Computed values

monoclinic ordered Sb<sub>0.5</sub>As<sub>2.5</sub>Ga<sub>2</sub> (Cm) by GFN1-xTB (tight binding) (remark: without LO-TO splitting) → top zone-centre optical mode 244 cm-1
orthorhombic ordered Sn<sub>0.5</sub>Ge<sub>0.5</sub> (Imm2), -1% biaxial strain in the (010) plane by r2SCAN → average volume per atom 28.5 Å^3/atom
cubic ordered Zn<sub>0.25</sub>Cd<sub>0.75</sub>Se (P-43m) by PBEsol → incompressibility 55 GPa
orthorhombic ordered Ga<sub>0.4</sub>Al<sub>0.6</sub>Sb (Imm2) by rSCAN → reciprocal of the direction-averaged inverse hole effective mass 0.143 m_0
monoclinic W<sub>2</sub>MoGeSi<sub>5</sub> (Cm), -3% uniaxial strain along [010] by PBE → lattice parameter a 12.20 Å, lattice parameter b 4.454 Å, cell length c 4.606 Å, density ρ 9.145 g cm⁻³, ⟨d<sub>NN</sub>⟩ 2.584 Å, shortest Mo–neighbor distance in the first coordination shell 2.577 Å
trigonal ordered Mg<sub>0.5</sub>Zn<sub>0.5</sub>O (P3m1), +0.8% uniaxial strain along [0001] by rigid-ion Morse (force field) → E<sub>strained</sub> − E<sub>unstrained</sub> 0.179 meV per atom, uniaxial stress σ (positive in tension) 0.594 GPa
tetragonal FeNiB<sub>2</sub> (I-4m2), +3.6% biaxial strain in the (100) plane by PET-OMat-S (machine-learned potential) → E<sub>strained</sub> − E<sub>unstrained</sub> 25.16 meV per atom, average in-plane stress (tensile positive) 13.33 GPa
monoclinic ordered Sn<sub>0.5</sub>Ge<sub>0.5</sub>Te (Pm) by PBE → shortest Ge–neighbor distance in the first coordination shell 2.836 Å, distance from germanium to the furthest atom in its first coordination sphere 2.881 Å
monoclinic HfSSe (Cm) by PBE0 → theoretical direct band gap 1.471 eV
trigonal Sr<sub>2</sub>GeMnO<sub>6</sub> (P-3m1), at 6 GPa by PBEsol (remark: not the ground state) → total magnetic moment per atom 0.30 μ_B/atom
monoclinic Zr<sub>3</sub>CN<sub>2</sub> (C2/m) by AM05 (remark: doubtful: it includes the strain energy of another functional's geometry) → ΔE<sub>f</sub> -1.57 eV atom⁻¹
tetragonal Hf<sub>3</sub>NbO<sub>8</sub> (P-4m2), +1.6% biaxial strain in the (110) plane by RPBE → theoretical band gap 0.00 eV
cubic CaZrFe<sub>4</sub> (F-43m) by r2SCAN → density of states N(E) averaged over approximately E<sub>F</sub> ± 0.2 eV 0.841 states/eV per atom, spin polarisation of the electronic states near the Fermi level -27.90 %, largest atomic spin magnetic moment 2.342 μB
WMo2ReS8 (tungsten molybdenum rhenium sulfide) (#25), +1% uniaxial strain parallel to [100] by GFN1-xTB (tight binding) (remark: doubtful: it relaxed to a cell whose proportions differ from the given one's by over 8%) → average volume per atom 17.5 Å^3/atom
tetragonal AgZn<sub>2</sub>InS<sub>4</sub> (I-42m) by PBEsol → density ρ 4.669 g cm⁻³, ⟨d<sub>NN</sub>⟩ 2.372 Å, lattice parameter a 5.541 Å, cell length c 11.16 Å, ⟨d<sub>NN</sub>⟩ (S site, 4-fold coordination) 2.407 Å
orthorhombic PbSi<sub>3</sub>C<sub>2</sub>Ge<sub>2</sub> (Cmm2), -1% uniaxial strain along [001] by SevenNet-l3i5 (machine-learned potential) (remark: doubtful: it relaxed to a cell whose proportions differ from the given one's by over 8%) → E<sub>strained</sub> − E<sub>unstrained</sub> 0.263 meV per atom, uniaxial stress σ (positive in tension) -0.473 GPa
h-BN, started as P63/mmc by GW (G0W0 from PBEsol) → theoretical band gap 5.11 eV; vs measured: band gap = 6.1 eV (h-BN)
L10 PtZn (P4/mmm), at 6 GPa by MS2 → density of states N(E) averaged over approximately E<sub>F</sub> ± 0.2 eV 0.216 states/eV per atom, average Fermi velocity 11.68 10⁵ m/s
tetragonal Pb<sub>3</sub>S<sub>2</sub>Se (I4/mmm), +1.5% uniaxial strain along [001] by r2SCAN → lattice parameter a 4.270 Å, cell length c 18.39 Å, density ρ 7.573 g cm⁻³, ⟨d<sub>NN</sub>⟩ 3.000 Å, shortest Se–neighbor distance in the first coordination shell 3.019 Å, distance from selenium to the furthest atom in its first coordination sphere 3.129 Å
L12 MgAg<sub>3</sub> (Pm-3m), +1% biaxial strain in the (001) plane by PBEsol → density of states N(E) averaged over approximately E<sub>F</sub> ± 0.2 eV 0.287 states/eV per atom, average Fermi velocity 12.37 10⁵ m/s, E<sub>strained</sub> − E<sub>unstrained</sub> 1.379 meV per atom, average in-plane stress (tensile positive) 1.099 GPa
orthorhombic Sr<sub>2</sub>WO<sub>5</sub> (Pnma), +1% biaxial strain in the (001) plane by PBE → average volume per atom 14.3 Å^3/atom
tetragonal Fe<sub>3</sub>MnPtNi (P4mm), -2.25% biaxial strain in the (001) plane by LDA (VWN) (remark: doubtful) → total magnetic moment per atom 0.96 μ_B/atom
CuZnO2 (P4/nmm) by MACE-MPA-0 (machine-learned potential) → average volume per atom 13.0 Å^3/atom
hexagonal WTiSe<sub>4</sub> (P-6m2) by LDA (remark: doubtful: it includes the strain energy of another functional's geometry) → ΔE<sub>f</sub> -0.79 eV atom⁻¹
trigonal MnFe<sub>5</sub> (P-3m1), +1.5% biaxial strain in the (0001) plane, other dimensions held by PBEsol → total magnetic moment per atom 1.94 μ_B/atom
cubic BaSnO3 (Pm-3m) by GW (G0W0 from PBE) → theoretical band gap 1.32 eV; vs measured: band gap = 3.1 eV (perovskite)
NaHg3 (Pm-3m), on the lattice of NaPb3 by PBEsol → ν<sub>H</sub> 0.291, isotropic aggregate V<sub>P</sub> 1.110 km/s, transverse elastic wave velocity in the polycrystal 0.603 km/s, Θ<sub>D</sub> (elastic) 65.52 K
orthorhombic Hf<sub>2</sub>ZrVN<sub>4</sub> (Pmm2) by PBEsol (remark: doubtful) → density of states N(E) averaged over approximately E<sub>F</sub> ± 0.2 eV 0.462 states/eV per atom
trigonal ordered Na<sub>0.5</sub>Li<sub>0.5</sub>CuTe (P-3m1) by PET-OMAD-S (machine-learned potential) → average volume per atom 20.5 Å^3/atom
rhombohedral PbSnP<sub>2</sub> (R3m) by PBE+D3 → theoretical band gap 0.46 eV
orthorhombic Ti<sub>2</sub>CuAl (Cmmm), +3.6% uniaxial strain along [100], other dimensions held by r2SCAN → density of states N(E) averaged over approximately E<sub>F</sub> ± 0.2 eV 1.021 states/eV per atom, average Fermi velocity 2.939 10⁵ m/s, E<sub>strained</sub> − E<sub>unstrained</sub> 9.836 meV per atom, uniaxial stress σ (positive in tension) 5.784 GPa
hexagonal NbP (P-6m2) by PBEsol → softest optical mode frequency at q = 0 (negative if unstable) 345.1 cm-1